Calculated properties

| formula | case | functional | remark | initial-state indium 1s core-electron binding energy minus its mean value in the film without defects [eV] | initial-state In 1s core-level shift (CLS) from the same atom's binding energy in the pristine structure [eV] |
|---|---|---|---|---|---|
| glassy InGaZnO4 | In atom (bonded to 6 O; to 5 O without the defect; 3.93 Å from the defect) at interstitial H (charge -1; as H on metal; nearest metals Ga at 1.6 Å, In at 2.1 Å, In at 2.7 Å, Zn at 3.3 Å and In at 3.4 Å) | r2SCAN meta-GGA | not checked against measurements; a learned potential made the glass; usually not the lowest form at this charge; without the cell's charged background, about 0.2 eV higher per unit of positive charge; with the core hole its sign may differ | -0.20 | 0.02 |